gas-phase reaction Hf(NMe2)3(NiPr2) → Hf(NHiPr)(NMe2)3 + propene / r2SCAN-D4//PBE0-D3(BJ) (remark: not checked against measurements) / ΔH_rxn at 298 K 69.7 kJ mol⁻¹
adsorbed TaI5 on bare Cu(111), adsorbed without dissociation, 1.14/nm² / r2SCAN+rVV10 / surface preparation energy (distortion to the adsorption geometry) 0.10 eV / adsorbate strain energy (distortion/interaction analysis) 2.29 eV / interaction energy of the deformed adsorbate and surface -6.30 eV / dispersion component of the adsorption energy from the nonlocal correlation functional -1.25 eV / change in zero-point energy upon adsorption 0.00 eV / highest harmonic wavenumber of the adsorbate 161 cm^-1
germanium (Ge) (space group Fd-3m, cubic), Ge PKA, E_PKA = 13.1 eV, one run, T = 0 K, 144 atoms, CN = 4 (Ge), initial velocity along [-1 -0.48 0.9], 16° off the PKA→bonded neighbor vector, impact parameter b = 0.7 Å to Ge 2.4 Å ahead / PBEsol on r2SCAN geometries (remark: not checked against measurements) / trajectory maximum of E_pot − E_pot(perfect crystal) 9.43 eV
hydroxylated (101) face of α-cristobalite (SiO2) bearing 4.9 Q³ silanols per nm², etch step (*O)SiF3 + CHF3(g) → *OCHF2 + SiF4(g) (CHF3 breaking the last Si-O back bond; once the site has reacted with 2 HF), supercell cross-section 1.63 nm² / transition-state theory on HSE06-D3(BJ)//r2SCAN+rVV10 with a ωB97M-V cluster correction (remark: r2SCAN+rVV10 missed its lab check on barriers) / log₁₀ of the barrier-crossing rate (s⁻¹ per free site) from the gas phase at 25 °C and 1 Torr -39.5 / log₁₀ of the barrier-crossing rate (s⁻¹ per free site) from the gas phase at 250 °C and 1 Torr -22.7 / log₁₀ of the barrier-crossing rate (s⁻¹ per free site) from the gas phase at 600 °C and 1 Torr -13.5 / log₁₀ of the surface reaction rate constant k (s⁻¹) from the adsorbed state at 25 °C -33.0 / log₁₀ of the surface reaction rate constant k (s⁻¹) from the adsorbed state at 250 °C -14.6 / log₁₀ of the surface reaction rate constant k (s⁻¹) from the adsorbed state at 600 °C -4.8
α-Ga2O3 (space group R-3c), interstitial H, charge +1, no free-carrier scattering, 1e20 defects/cm³, averaged over directions / PBEsol (partly with r2SCAN force constants) + T-matrix and Boltzmann transport (remark: the same calculation in r2SCAN missed its lab check on dopants that give free carriers; the defect's scattering is probably a little low) / κ_lat at 300 K with defect-induced IFC changes alone (defect mass set to zero) 14.4 W m⁻¹ K⁻¹
gaseous BMeBr2, name: dibromo(methyl)borane / binary-encounter-Bethe (BEB) theory on Hartree-Fock orbitals with an ωB97M-V threshold (remark: not checked against measurements) / total electron-impact ionization cross section at 12 eV 0.354 Å² / total electron-impact ionization cross section at 15 eV 1.92 Å² / total electron-impact ionization cross section at 20 eV 4.98 Å² / total electron-impact ionization cross section at 30 eV 8.91 Å² / total electron-impact ionization cross section at 50 eV 11.8 Å² / total electron-impact ionization cross section at 70 eV 12.2 Å²
the gas-phase dissociative ionization e⁻ + TaCl4(OH) → TaCl3(OH)⁺ + Cl + 2 e⁻ / B2GP-PLYP-D3(BJ)//ωB97X-D3(BJ) (remark: not checked against measurements) / thermochemical onset at 0 K 10.50 eV
polar Pca2₁ ZrO2 with cation-site fractions of 3.12% Ga and 3.12% Ta, σ = 0, Zr30GaTaO64 SQS (one configuration), homogeneous P reversal through Pbcm, O anions traversing the metal planes / r2SCAN+rVV10 (remark: this method missed its lab check; real films switch at far lower fields) / forward intrinsic coercive field (maximum-slope estimate from the switching path) 12.5 MV/cm / backward intrinsic coercive field (maximum-slope estimate from the switching path) 12.4 MV/cm
dissociation of adsorbed AlCl2F into AlClF* and Cl* on Al-terminated Al3Ti(110) / rev-vdW-DF2 (remark: this method puts whole depositions too far uphill) / reaction energy for separately adsorbed reactants and products 0.29 eV
the aqueous half-reaction [Cu(C3H10N2)(H2O)3]²⁺ + e⁻ ⇌ [Cu(C3H10N2)(H2O)]⁺ + 2 H2O, ligand, in any protonation state: 1,3-diaminopropane / LC-ωPBE-D3(BJ)/SMD//B3LYP-D4 with no outer waters and a literature proton hydration energy (remark: the same calculation in ωB97M-V/SMD missed its lab check; the method's mean absolute error on like measurements is 0.44 V; a structure keeps a stray imaginary mode) / standard electrode potential vs SHE 0.37 V
reaction Ta(N(CH3)2)4(NH2)* → Ta(HN(CH3)2)(N(CH3)2)3(NH)* on N-terminated ε-TaN(10-11) / optB88-vdW//rev-vdW-DF2 (remark: the same calculation in rev-vdW-DF2 missed its lab check) / activation energy (Ea) relative to the adsorbed reactant state 1.07 eV
amorphous HfO2 with 6.7 OH per nm², HfCl4 adsorbed on a full inhibitor layer of butanethiol (bound by BuSH + OH* → C4H9S* + H2O; 3.3 per nm²), less one molecule per cell,, 1.19 nm² cell / HSE06-D3(BJ)//r2SCAN+rVV10 (remark: not checked against measurements; one patch of a glass that a learned potential made) / E_ads of the molecule (negative = bound) -1.92 eV
ZrO2(001) (monoclinic, hydroxylated, bridging OH at 7.5 nm⁻²), Hf atom (in Cl3Hf; bonded to 3 Cl, and to 3 O of the surface) of the adsorbed product of the step O-H* + HfCl4 → O-HfCl3* + HCl, at a coverage of 0.93/nm² / PBEsol ΔSCF on r2SCAN+rVV10 geometries (remark: not checked against measurements; the product may have lower forms; less sure for a transition metal in a compound) / Hf 4f7/2 BE shift from Hf with 4 bonded Cl neighbors in HfCl4 vapor -2.52 eV
gas-phase dissociative electron attachment e⁻ + Fe(C4H6)(CO)2 → Fe(CO)2⁻ + 1,3-C4H6, ligand: butadiene / ωB97M-V//ωB97X-D3(BJ) (remark: not checked against measurements; a ground state's spin is unsure; spin-contaminated) / thermochemical onset at 0 K 1.07 eV
bare Ru(0001) slab, surface Ru atom (bonded to 9 Ru, and to O of the adsorbate; level with the adsorbate-free surface's top heavy atom; one of 2 alike) beside intact adsorbed HCHO, at a coverage of 0.99/nm² / r2SCAN+rVV10 / shortest Ru–Ru bond length 2.59 angstrom / maximum Ru–Ru bond length 2.76 angstrom / surface–adsorbate Ru–O bond length 2.12 angstrom
zinc-blende gallium phosphide (space group F-43m, cubic), nearest-neighbor H_i–Mg_Ga pair, global-minimum configuration found for each charge state / r2SCAN (remark: not checked against measurements) / relaxation volume in charge state 0 15.5 Å^3 / slope of the defect formation energy versus biaxial strain in the (001) plane (tensile positive) for charge state 0 -97 meV/% / dE_f/dε for uniaxial stress ∥ [110] (ε > 0 in tension, q = 0, min. over orientations) -51 meV/% / strain sensitivity of the defect formation energy under [110] uniaxial tensile stress, signed maximum over orientations (q = 0) -45 meV/%
gas-phase reaction RhCp(CO)(NCMe) → RhCp(NCMe) + CO, NCMe: acetonitrile / a collision-limit estimate on CCSD(T)//PBE0-D3(BJ) (remark: not checked against measurements) / common logarithm of an upper bound on the high-pressure-limit rate constant in s⁻¹ at 200 °C -5.6 / common logarithm of an upper bound on the high-pressure-limit rate constant in s⁻¹ at 300 °C -1.3 / common logarithm of an upper bound on the high-pressure-limit rate constant in s⁻¹ at 400 °C 1.6
Σ75 (7-51)[11-2] symmetric tilt grain boundary in fcc Ag / r2SCAN + Landauer transport (remark: this method missed its lab check; a lower structure may exist) / area-specific resistance 0.0633 fΩ m² / mean probability of electron backscattering at the interface 5.38 % / G/A (Landauer) 0.8507 ×10¹⁵ S/m²
the third transition state in the aqueous oxidation of the Ga-As bond of Ga(OH)2(H2O)-AsH2 (a cluster model of GaAs) by H2O2, 4 further explicit waters, etchant at 1 mol/L, multistep oxidation; at this point: Ga-O forms and Ga-As breaks / ωB97M-V/SMD//B3LYP-D4 / Wiberg bond index of the Ga–As bond to the leaving group 0.62 / intrinsic atomic orbital (IAO) charge on the Ga center 1.16 e / net atomic charge of the leaving As from IAO population analysis 0.84 e / Wiberg bond order (WBO) of the forming gallium–oxygen bond 0.10
orthorhombic Pca2_1 HfO2:Y (6.25% of cation sites) with compensating vacancies on 1.56% and additional uncompensated vacancies on 3.12% of the O sites, fully relaxed at zero stress, one Hf30Y2O61 special quasirandom structure, uniform switching path that exchanges the polar and spacer layers / LDA (remark: not checked against measurements; an electronic state is unsure) / E_reversed − E_initial (dopants fixed in place) 16.3 meV per formula unit
the aqueous conversion of [WO(O2)2(OH)(H2O)]⁻ (distorted pentagonal bipyramidal, singlet, ligand bound by 4 O) to [WO(O2)2(OH)]⁻ (pentagonal pyramidal, singlet, ligand bound by 4 O), balanced by liquid water; ligand, in any protonation state: peroxide / r2SCAN-D4/SMD//B3LYP-D4 with no outer waters (remark: not checked against measurements) / ΔG° at 25 °C 1.3 kJ mol⁻¹
IGZO (InGaZnO4) (space group P2/m, monoclinic), nearest-neighbor N_O–Al_Ga pair, Ga and Zn ordered in rows, charge +2, spin 1/2, on the O site with 2 Ga and 2 Zn at a mean 1.99 Å, about Cs symmetry, nucleus: O with 2 Ga at 1.86 to 1.93 Å and 1 Zn at 2.06 Å, 3.09 Å from the atom with the most spin, mean of 2 alike / DD-PBE0 on HSE06 geometries / ¹⁷O hyperfine coupling (Axx + Ayy + Azz)/3 -4.06 MHz / anisotropic ¹⁷O hyperfine coupling constant b (A∥ = a + 2b) -1.94 MHz / eQV_zz/h at the ¹⁷O nucleus 4.03 MHz / net spin within the atom's Voronoi cell 0.010 electrons
gas-phase reaction Zn(C2H5)(hfac) → ZnH(hfac) + C2H4, hfac: hexafluoroacetylacetonate / optB88-vdW//PBE0-D3(BJ) (remark: the same calculation in ωB97M-V missed its lab check on main-group barriers) / activation enthalpy at 298 K (one step) 187.4 kJ mol⁻¹
gas-phase reaction Ti(iBu)(OMe)3 → Ti(OMe)3 + iBu / PBE0-D3(BJ) / bond dissociation enthalpy (BDE) at 298 K 217.4 kJ mol⁻¹ / ΔrS(298 K, 1 bar) 230 J/(mol K)